Simulation summary

r2SCAN molecular dynamics predicts that the recoil ejection of Hf from the surface of reconstructed, unterminated monoclinic HfO2 (001) (kick 50° from the outward normal at a random open azimuth to the Hf atom, which has 5 Hf-O bonds to the surface and lies 0.92 Å below the highest atom, 1.06 nm² cell at 0 K, one trajectory after a recoil of 41.04 eV, the departing fragment being the kicked atoms with any ligands that hung on them, less any that have broken away) (remark: may be off, as the trajectory didn't conserve energy well) has a magnetic moment within the departing fragment's atomic spheres (at 12.3 fs) of 0.00 μB, a magnetic moment within the departing fragment's atomic spheres (at 25.65 fs) of 0.00 μB, a magnetic moment within the departing fragment's atomic spheres (at 38.64 fs) of 0.00 μB, a magnetic moment within the departing fragment's atomic spheres (at 54.2 fs) of 0.00 μB, a magnetic moment within the departing fragment's atomic spheres (at 71 fs) of 0.00 μB and a magnetic moment within the departing fragment's atomic spheres (at 90.57 fs) of 0.00 μB.